{"compound": "MgNi2O3", "space_group": "P-3m1, No. 164", "system": "-1% (0001) biaxial strain", "method": "PET-OMat-S (machine-learned potential)", "lowest optical phonon at the zone centre (negative if imaginary) [cm⁻¹]": 160.4}
{"compound": "MoWS4", "space_group": "P-6m2, No. 187", "system": "+0.5% (0001) biaxial strain", "method": "PBE+D3(BJ)", "lowest optical phonon at the zone centre (negative if imaginary) [cm⁻¹]": 32.30}
{"compound": "cubic SrTiO3", "space_group": "Pm-3m, No. 221", "method": "PET-OMAD-S (machine-learned potential)", "lowest optical phonon at the zone centre (negative if imaginary) [cm⁻¹]": -63.12}
{"compound": "Ba2CaWO6", "space_group": "I4/m, No. 87", "system": "-1.2% (110) biaxial strain", "method": "PBEsol", "lowest optical phonon at the zone centre (negative if imaginary) [cm⁻¹]": -32.08, "mean electronic relative permittivity": 4.606, "long-wavelength refractive index (mean over directions)": 2.146}